## low-density non-crystalline InGaZnO4 (mass density 4.75 g/cm³), In atom (bonded to 5 O at 2.05 to 2.60 Å), pristine structure from quench run 7
LAK on r2SCAN geometries results
remark: such values missed their lab check, which had only other elements; a learned potential made the glass
¹¹⁵In NQCC (C_Q): -138 MHz

## amorphous phase of In-Ga-Zn-O with 3:2:1 cation stoichiometry, O atom (bonded to 3 Ga; 2.90 Å from the defect) at an O vacancy (charge +2; the missing O was bonded to 2 In and 1 Ga; nearest metals In at 2.0 Å, In at 2.4 Å, Ga at 2.6 Å, Ga at 3.0 Å and Ga at 3.4 Å)
r2SCAN results
remark: not checked against measurements; a learned potential made the glass; without the cell's charged background, about 0.2 eV higher per unit of positive charge; with the core hole its sign may differ
O 1s binding energy shift without final-state effects, relative to the O average in the defect-free film: 0.25 eV
ΔEB(O 1s, initial state) with respect to the same site in the defect-free cell: 0.05 eV

## clean α-Al2O3(0001) surface, O atom (in C5HF6O2; bonded to C, and to Al of the surface; one of 2 alike) of reacted hexafluoroacetylacetone (enol) (split into C5HF6O2 (on Al) and H (on O)), at a coverage of 0.73/nm²
r2SCAN ΔSCF on r2SCAN+rVV10 geometries results
remark: its lab check passed, but had no case like this; other products may be lower; less sure, as electrons probably drifted into a level that the hole pulls down
O 1s core-level binding energy (CLBE, from the surface's pre-adsorption vacuum level, aligned to one measured peak): 538.51 eV
O 1s core-level shift with respect to the substrate line: 3.17 eV
final-state contribution to the O 1s core-level shift relative to the substrate peak: 0.24 eV

## Al(N(CH3)2)2F adsorbed on the Al-terminated Al3Ta(110) surface
detailed balance with unit sticking on r2SCAN+rVV10//rev-vdW-DF2 results
remark: the same calculation in rev-vdW-DF2 missed its lab check on binding energies
log10 k_des (s⁻¹) at 200 °C: -15.2
log10 k_des (s⁻¹) at 300 °C: -9.1
log10 k_des (s⁻¹) at 400 °C: -4.8

## interstitial H near the Si3N4/GaN interfaces on both polar faces, 0.0 Å into the amorphous Si3N4 from interface 2, the N face, (000-1), of GaN against Si3N4, bonded to 1 N at charge +1, bonded to 1 N at charge -1, Fermi level at the VBM of GaN, against H2 molecules
r2SCAN results
remark: one site in one model; the defect moves or rebonds away from this site; not checked against measurements
defect formation energy in charge state +1: -1.87 eV

## a free-standing (011) film of 8 cation layers cut from polar orthorhombic (Pca21) ZrO2, polar axis c, with 1 × (3 O replaced by 2 N) on each face per 38 Å² cell
r2SCAN+rVV10 results
remark: not checked against measurements; it may have no barrier to the lower form; only metastable
polar displacement at the film center normalized to the bulk value (along the bulk polar direction): 44 %
modulus of the in-plane polar displacement uIP (cations relative to anions, slab centre): 0.126 Å
out-of-plane cation displacement relative to the anions at the slab centre (towards the positive face): 0.061 Å

## InAs [P6_3mc, hexagonal], γ-line for a rigid shift of 1/3[-1-123] on the (11-22) plane, d = 1.38 Å between the atomic planes on either side of the cut
PBEsol on r2SCAN geometries results
remark: not checked against measurements
unstable SFE with both in-plane and out-of-plane relaxation: 1236 mJ/m²

## gas-phase abstraction Ru(C2H5)Cp(CO)2 + Cl → Ru(C2H4)Cp(CO)2 + HCl
ωB97X-D3(BJ) results
C–H bond distance (reacting bond, first reactant): 1.10 Å
first-reactant Mayer bond order for the C–H bond that undergoes reaction: 0.97
net charge on the Ru atom in reactant 1 by Hirshfeld partitioning: 0.33 e
Hirshfeld (stockholder) charge on the carbon atom at the site of reaction in the first reactant: -0.14 e

## α-quartz SiO2(0001) with 9.7 geminal silanols per nm², etch step (*O)2SiF2 + MeOH(g) → (*O)SiF2(OCH3) + *OH (MeOH breaking the Si-O back bond), 1.44 nm² cell
transition-state theory on RPBE//r2SCAN+rVV10 results
remark: r2SCAN+rVV10 missed its lab check on barriers; a higher saddle may lie on the way
decadic logarithm of the barrier-crossing frequency per vacant site in s⁻¹ from the gas at 1 Torr and 250 °C: -12.0
decadic logarithm of the barrier-crossing frequency per vacant site in s⁻¹ from the gas at 1 Torr and 600 °C: -6.7
log₁₀[k(25 °C)/s⁻¹] for reaction from the adsorbed complex: -14.7
log₁₀[k(250 °C)/s⁻¹] for reaction from the adsorbed complex: -3.6
log₁₀[k(600 °C)/s⁻¹] for reaction from the adsorbed complex: 2.4

## gaseous SnOF, name: fluorooxotin
PBE0-D3(BJ)//ωB97X-D3(BJ) results
remark: not checked against measurements
ionisation energy (vertical): 10.49 eV
vertical electron affinity EA_v: 2.56 eV
adiabatic EA: 2.89 eV
negative-ion vertical detachment energy: 3.14 eV

## Sn-doped CaTiO3 perovskite (5 Sn replacing Ti per 8 f.u.), 1 SQS cell, unstressed, sp. gr. P1, apc ≤ bpc ≤ cpc, monodomain, 0 K, const. strain
r2SCAN+rVV10 with PBEsol's Born charges and ε∞ results
remark: this method missed its lab check; r2SCAN+rVV10 overestimates undoped CaTiO3's permittivity
average total (electronic + ionic) dielectric constant: 27.3
static κ along the a axis: 34.9
static dielectric constant along b: 21.9
static k value in the c direction: 25.1

## C54 TiSi2, Sb_Si
r2SCAN results
remark: not checked against measurements
minimum principal component of the elastic dipole tensor (positive = expansive): 8.6 eV
intermediate eigenvalue of the elastic dipole tensor (positive for lattice expansion): 9.1 eV
P1 (elastic dipole principal values ordered P1 ≥ P2 ≥ P3, positive for dilatation of the crystal): 9.9 eV

## a-Si3N4 with an areal density of 4.3 per nm² for NH2 and 4.3 per nm² for NH, reaction APTES → SiC9H23NO3* (in which the surface's N-Si bond parts; APTES = (3-aminopropyl)triethoxysilane), in-plane cell area 1.16 nm²
HSE06-D3(BJ)//r2SCAN+rVV10 results
remark: r2SCAN+rVV10 missed its lab check on barriers; crowded by its periodic images; its edge-sharing tetrahedra may be unusually reactive; one patch of a glass that a learned potential made; the slab has a lower form
activation barrier from the adsorbed state: 1.54 eV

## Ni3Ga [Pm-3m, cubic], γ-line for a rigid shift of 1/2[1-10] on the (111) plane, d = 2.04 Å between the atomic planes on either side of the cut
PBEsol on r2SCAN geometries results
remark: not checked against measurements
γus (normal relaxation only): 774 mJ/m²
generalised stacking fault energy at complete slip, with relaxation restricted to the normal direction: 150 mJ/m²

## reaction Ru(chd)(CO)* → Ru(chd)* + CO* on Ru(10-15), chd: 1,3-cyclohexadiene
rev-vdW-DF2 results
remark: this method puts whole depositions too far uphill
reaction energy with each species adsorbed separately: -0.37 eV

## the gas-phase dissociative ionization e⁻ + Hf(CH2SiMe3)Cl3 → Hf(CH2SiMe3)Cl2 + Cl⁺ + 2 e⁻
PBE0-D3(BJ)//ωB97X-D3(BJ) results
remark: not checked against measurements
reaction threshold energy from thermochemistry at 0 K: 18.32 eV

## clean (110) surface of tungsten, reaction Hf(NEtMe)4 → Hf(NEtMe)3* + NEtMe* (Hf(NEtMe)4 = tetrakis(ethylmethylamido)hafnium) at a full inhibitor layer of ethanol (bound by EtOH → C2H5O* + ½ H2; 6.7 per nm²), less one molecule per cell,, 10 Pa gas pressure, 1.48 nm² cell
transition-state theory on optB88-vdW//r2SCAN+rVV10 results
remark: not checked against measurements; a higher saddle may lie on the way; a product has no bond to the surface, and might desorb; from a constrained structure, not a true saddle; the product can fall back, so it assumes a further step that takes 1 s; the reference layer relaxed to a lower form; with estimated vibrations
base-10 logarithm of the per-site net rate in s⁻¹ at 150 °C, assuming no competing reactions: -39.6
base-10 logarithm of the per-site net rate in s⁻¹ at 250 °C, assuming no competing reactions: -33.5
base-10 logarithm of the per-site net rate in s⁻¹ at 350 °C, assuming no competing reactions: -30.8

## Ni5Al3 [Cmmm, orthorhombic], at the r2SCAN equilibrium geometry, lattice constants ordered c < a < b
r2SCAN + Boltzmann transport with a constant relaxation time results
remark: this method missed its lab check on Hall coefficients for a constant mean free path
weak-field ordinary Hall coefficient at 295 K with the magnetic field along the a axis: -0.565 ×10⁻¹⁰ m³/C
ordinary Hall effect (OHE) coefficient in a weak b-axis magnetic field at 295 K (negative for electrons): -2.82 ×10⁻¹⁰ m³/C
ordinary Hall coefficient R0 in the low-field limit (T = 295 K, H ∥ c, negative for electrons): -0.646 ×10⁻¹⁰ m³/C
orientation-averaged normal Hall coefficient at 295 K (low field, negative for n-type conduction): -1.34 ×10⁻¹⁰ m³/C

## iPrOH adsorbed on bare anatase TiO2(101), coverage 0.86 per nm², intact
r2SCAN+rVV10 results
total Bader charge summed over the adsorbate atoms, net of nuclear charge: 0.07 e
adsorption-induced vacuum level shift: -0.70 eV

## O_i point defect near the interface of a-Al2O3 on a-InGa3Zn2O8, 2.9 Å inside a-Al2O3 from interface 2, Al coordination number 4 (q = +2) and 3 (q = -2)
HSE06 results
remark: one site in one model
net spin magnetic moment in charge state +1: 1 μB
shortest bond distance from the O atom, to a neighbouring Al, charge state +1: 1.871 Å
IAO atomic charge of O for the defect in charge state +1: -0.87 e
Hirshfeld spin on the main spin-bearing atom, O, q = +1: 0.75 μB

## LuSi [Cmcm, orthorhombic], Lu-rich by 0.2 at.%
PBEsol + dilute-defect thermodynamics results
remark: the same calculation in r2SCAN missed its lab check on diffusion in compounds; a lower path may exist
effective activation energy for diffusion via Si vacancies along the b axis at 300 °C (formation + migration): 4.84 eV
effective activation energy for diffusion along b via the Lu antisite-vacancy pair at 300 °C (formation + migration): 3.97 eV
effective activation energy for diffusion along b via the Si antisite-vacancy pair at 300 °C (formation + migration): 11.89 eV
Q_eff for b-axis diffusion via divacancies at 300 °C, E_f + Em: 5.78 eV

## neutral O atom interacting with a neutral Zn atom in vacuum, lowest state found, referenced to the free atoms
scalar-relativistic ωB97M-V results
remark: not checked against measurements
interatomic potential energy U(r) at r = 0.9 Å: 50.86 eV
interatomic potential energy U(r) at r = 1 Å: 29.55 eV
interatomic potential energy U(r) at r = 1.1 Å: 16.33 eV
interatomic potential energy U(r) at r = 1.2 Å: 8.274 eV
interatomic potential energy U(r) at r = 1.3 Å: 3.524 eV
interatomic potential energy U(r) at r = 1.4 Å: 0.859 eV

## an adatom of Sc on free-standing monolayer 2H-WSe2
rev-vdW-DF2 results
remark: such values missed their lab check
(+2/+1) thermodynamic transition level above the valence band edge: -0.22 eV
(+2/+1) thermodynamic transition level below the conduction band edge: 1.82 eV
vacuum-referenced (+2/+1) charge transition level: -5.53 eV

## NbN [P-6m2, hexagonal], copper diffusion via vacancies, N-substitutional, in a pair with V_N, rich limits at Δμi = 0 or zero vacancy formation energy, whichever is reached first, without other compounds
PBEsol on r2SCAN geometries results
remark: the same calculation in r2SCAN missed its lab check; diffusion in real samples may be far faster
activation energy of diffusion with equilibrium vacancies, Nb-rich: 3.87 eV
activation energy of diffusion with equilibrium vacancies, N-rich: 6.53 eV